First-principles data

WLa₂N₄ (Fddd, #70) / DFT-r2SCAN (remark: without LO-TO splitting) / highest zone-center phonon: 914 cm⁻¹
Ni₃SrSi₂ (P6/mmm, #191) / DFT-PBEsol / density of states within about 0.2 eV of the Fermi level: 0.675 states/eV per atom / shear modulus (Hill average): 63.58 GPa / Young's modulus (Hill average): 163.9 GPa / elastic constant C11: 180.5 GPa / elastic constant C12: 73.53 GPa / elastic constant C13: 111.8 GPa